crystal	space group	case	functional	remark	result
gaseous ZrHF3	-	name: trifluorohydridozirconium	G0W0@ωB97X-D3(BJ)//ωB97X-D3(BJ)	not checked against measurements	vertical ionization energy from occupied level 7 (counted from the HOMO, degenerate levels as one) 39.5 eV
hexagonal Ru	P6_3/mmc	Ga randomly substituted for Ru, N_defects/N_sites = 12.0/100	GGA-PBEsol	-	RMS atomic displacement from lattice sites 0.05 Å; greatest principal strain in any simulation cell with respect to the perfect crystal of equal volume, uncertain by ≤2 points 0.7 %
cubic W	Pm-3n	diffusion of interstitial carbon	r²SCAN+rVV10 on rescaled r²SCAN geometries	the same calculation in r2SCAN missed its lab check on diffusivities	activation barrier for 3D migration neglecting zero-point vibrational energy 0.82 eV; 3D diffusion barrier with r2SCAN zero-point correction 0.79 eV
amorphous oxide of Ga and Zn in the atomic ratio 5:1	-	O atom (of a hydroxyl; neighbours Ga at 1.87 Å (which has 4 O), Ga at 1.91 Å (4 O); H at 1.009 Å; 1.01 Å from the defect) at interstitial H (charge +1; as a hydroxyl; nearest metals Ga at 2.4 Å, Ga at 2.5 Å, Ga at 2.5 Å, Zn at 3.0 Å and Ga at 3.1 Å)	LAK ΔSCF on r²SCAN geometries	a learned potential made the glass; without the cell's charged background, about 0.2 eV higher per unit of positive charge	O 1s core-level binding energy shift relative to the O average in the defect-free film 1.98 eV
In-Ga-Zn oxide (amorphous, 10:1:1 metal atomic ratio)	-	O atom (bonded to 4 In; to 3 In without the defect; 3.80 Å from the defect) at an O vacancy with one H 2.1 Å away (charge -1; as H on metal; the missing O was bonded to 3 In and 1 Zn; the metals nearest to the vacant site are In at 1.6 Å, In at 1.8 Å, Zn at 2.4 Å, In at 2.8 Å and In at 3.5 Å)	LAK on r²SCAN geometries	such values missed their lab check; a learned potential made the glass; it may ionize in a larger cell; metals trap two of the electrons, and in HSE06 such forms are almost never as stable as charge +1	¹⁷O quadrupole coupling constant (C_Q) 2.49 MHz
LaAlO3 in the amorphous state	-	reaction Al-O + NH3 → Al-NH2 + H-O of one molecule with one Al-O bond, at the TS of a bond of 1.76 Å taken as typical, attacked Al having 4 O neighbours, leaving O having 2 Al and 1 La neighbours at 120° and 134° from the bond	r²SCAN+rVV10	a learned potential made the glass; other bonds change too; the attacked bond doesn't fully break	imaginary frequency ν‡ with the rest of the glass network frozen 743 cm-1; Al–O distance for the scissile bond (attacked to departing atom) 1.90 Å; distance of the molecule's nitrogen atom from the attacked aluminum atom 2.08 Å; N–H distance (N from the molecule, H the transferred atom) 1.21 Å; interatomic distance between the departing O and the migrating H 1.24 Å
amorphous SiO2 surface with 4.1 OH groups per nm²	-	band of the O-H stretch of hydrogen-bonded OH bonded to Ru and Si (one mode per cell) at the reacting site before the step O-H* + O-Ru(EtCp)* → (O)2Ru* + EtCpH (earlier: Ru(EtCp)(dmpd) binds at O-H and loses dmpd as Hdmpd; dmpd = 2,4-dimethylpentadienyl), simulation cell of 1.5 nm²	GGA-PBEsol	such values missed their lab check in r2SCAN+rVV10; one small patch, and a learned potential made the glass	ν̃_harm 3134 cm-1
amorphous InGaZnO4 with a surface OH density of 6.9 nm⁻²	-	surface Zn atom (bonded to 4 O; 2.5 Å below the adsorbate-free surface's top heavy atom) beside the adsorbed product of the step O-HfCl3* + H2O → O-HfCl2(OH)* + HCl (earlier: HfCl4 binds at O-H and loses Cl as HCl), surface concentration Γ = 0.86 nm⁻²	r²SCAN ΔSCF on r²SCAN+rVV10 geometries	its lab check passed, but had no case like this; one small patch, and a learned potential made the glass; the surface is metastable, as it has a lower form; the product may have lower forms	EB(Zn 2p3/2) − EB(substrate Zn 2p3/2) 0.13 eV; initial-state term of ΔEB(Zn 2p3/2) relative to the substrate line -0.06 eV; final-state term of ΔEB(Zn 2p3/2) relative to the substrate peak 0.19 eV
GeO2 in the amorphous state	-	reaction Ge-O + HCl → Ge-Cl + H-O of one molecule with one Ge-O bond, attack on Ge bonded to 4 O, cleaving one typical 1.74 Å bond to O that bridges 2 Ge at 127°	r²SCAN+rVV10	this method missed its lab check on reaction energies; a learned potential made the glass; the attacked bond doesn't fully break	reaction free energy ΔG (T = 25 °C, p = 1 bar for each gas) 0.80 eV; reaction free energy ΔG (T = 400 °C, p = 1 bar for each gas) 1.38 eV; reaction free energy ΔG (T = 900 °C, p = 1 bar for each gas) 2.13 eV
α-Al2O3	-	germanium at the aluminum position paired with magnesium at the aluminum position (Ge_Al–Mg_Al), charge +1, spin 1/2, about C1 symmetry, nucleus: O with 4 Al at 1.84 to 2.06 Å, 2.73 Å from the atom with the most spin	r²SCAN on HSE06 geometries	HSE06, which gave the structure, may spread the hole too far; in a test radical the isotropic part was over 25% off the all-electron value	a_iso(¹⁷O) -5.24 MHz; A_dip(¹⁷O) (A∥ = A_iso + 2A_dip) -9.07 MHz
step with initial state cyclo[C(CH3)(NCH3)N(CH3)Si]* and final state SiC(CH3)(NCH3)2* on Ni (111)	-	-	r²SCAN+rVV10//rev-vdW-DF2	not checked against measurements; a bond is so stretched that an adsorbate may be little more than its pieces	ΔE of reaction with adsorbates at infinite separation 1.19 eV
CH3 adsorbed on Al-terminated γ-TiAl(110) precovered with 15.3 Al per nm²	-	1.37 nm² cell	optB88-vdW//rev-vdW-DF2	the same calculation in rev-vdW-DF2 missed its lab check on clean surfaces	Ead (negative = bound) -2.65 eV; weakening of adsorption relative to the clean surface (positive if weaker) -0.77 eV
amorphous oxide of In and Zn in the atomic ratio 1:5	-	In atom (bonded to 6 O at 2.13 to 2.23 Å), melt-quench model no. 3, without defects	HSE06 on r²SCAN geometries	such values missed their lab check, which had only other elements; a learned potential made the glass	QCC C_Q for In-115 104 MHz
MgAl2O4 in the amorphous state	-	one N2 molecule, at rest in the deepest energy well of a single cell, centered 2.54 Å from the closest atom of the undisturbed matrix, with a closest contact of 2.45 Å between N and Mg	r²SCAN+rVV10	a learned potential made the glass	Bader charge q_mol of the molecule -0.13 e; molecular bond length 1.111 Å; largest atomic displacement u_max (glass atoms only) 0.17 Å; glass deformation energy E_def 0.16 eV
gas-phase abstraction Ru(C2H5)Cp(CO)2 + O → Ru(CH3CH)Cp(CO)2 + OH	-	-	ωB97X-D3(BJ)	-	Hirshfeld charge of Ru in the first product 0.33 e; distance between the newly bonded O and H atoms in the second product 0.98 Å; Mayer bond order between the newly bonded O and H atoms in the second product 0.99; O Hirshfeld charge (product 2) -0.17 e
Si–Si hydrolysis of SiH2F-SiH3 (silicon cluster model, aqueous, NH3-assisted)	-	1 M etchant, 3 more waters treated explicitly, associative channel, distinct from the lowest-lying path found	ωB97M-V/C-PCM//B3LYP-D4	this method missed its lab check	Gibbs energy of activation at 25 °C taken as the largest increase from the reactants or any preceding minimum 47.3 kJ mol⁻¹
cubic BAs	-	argon interstitial (Ar_i)	G0W0@r²SCAN + r²SCAN relaxation energies	the carriers may be the host's own; a lower state may be missing; not converged with the cell's size; not checked against measurements	E(+/0) - E_VBM 0.79 eV
amorphous oxide of In and Zn in the atomic ratio 5:1	-	O atom (bonded to 3 In; to 4 In without the defect; 2.94 Å from the defect) at an O vacancy with one H 3.4 Å away (charge -1; as H on metal; the missing O was bonded to 3 In and 1 Zn; the metals nearest to the vacant site are In at 1.7 Å, In at 2.0 Å, In at 2.4 Å, In at 2.5 Å and Zn at 3.7 Å)	r2SCAN meta-GGA	such values missed their lab check; a learned potential made the glass; the structure isn't a minimum in HSE06; it may ionize in a larger cell; metals trap two of the electrons, and in HSE06 such forms are almost never as stable as charge +1	¹⁷O quadrupole coupling constant (C_Q) 3.88 MHz; EFG asymmetry parameter η 0.26
intermediate of the gas-phase ligand exchange Cu(acac)2 + SiCl4 → Cu(acac)Cl + SiCl3OC(CH3)(CHC(CH3)(O))	-	doublet, with both the old and the new bonds; acac: acetylacetonate	ωB97X-D3(BJ)	-	silicon–oxygen distance for the bond that the reaction forms 1.69 Å; bond order (Mayer) of the Si–O bond formed on going from reactants to products 0.97
Sb_6 on bare Si(100)-p(2×2) with tilted (buckled) dimers	-	most favorable adsorption geometry found, cluster unreacted with the surface	r²SCAN+rVV10	this method missed its lab check	Eb/n relative to isolated gas-phase atoms (positive = bound) 3.56 eV; splitting energy into 4-atom + 2-atom adsorbed clusters -0.33 eV; splitting energy into 3-atom + 3-atom adsorbed clusters 1.46 eV
bare cubic TaN(100), distorted	-	Cl atom (bonded to Mo) of intact adsorbed MoOCl4, coverage 0.65 per nm²	r²SCAN on r²SCAN+rVV10 geometries	the thin slab distorts; the surface is metastable, as it has a lower form; partly dissociated, with a bond stretched by over 18%; at best metastable, as a reacted form is lower	initial-state Bader charge of Cl (no core hole) -0.59 e; Q_Bader of Cl (final state, incl. core-hole charge) 0.03 e; Bader electrons gained by the adsorbate upon core-hole creation (overestimates the charge transfer) 0.75
O vacancy plus N close to the interface between orthorhombic-phase Hf0.5Zr0.5O2(100) and amorphous Al2O3	-	0.0 Å from interface 1 on the amorphous Al2O3 side	TASK	one site in one model; the glass itself may hold the carrier; includes a wider rearrangement of the stack; the same calculation in HSE06 missed its lab check	ε(+4/+2) above the valence band of orthorhombic-phase Hf0.5Zr0.5O2 0.64 eV
wurtzite CdSe (P63mc) with Cl on 6.25% of the Se sites (1.1×10²¹ cm⁻³)	-	periodic array of neutral dopants, at the undoped r2SCAN+rVV10 lattice, no spin-orbit coupling	TASK on r²SCAN geometries	the same calculation in HSE06 missed its lab check	Fermi level with the valence band maximum set to zero 3.227 eV; optical band gap widening 1.196 eV; optical m* for n-type carriers 0.486 m_0; bare plasma energy 1.77 eV
adsorbed PH2 → adsorbed PH + adsorbed H on η2-CuAl(001) with Al/Cu termination, lattice axes labelled so that b < c < a	-	-	r²SCAN+rVV10//rev-vdW-DF2	the same calculation in rev-vdW-DF2 missed its lab check	forward activation barrier from the adsorbed reactant 1.07 eV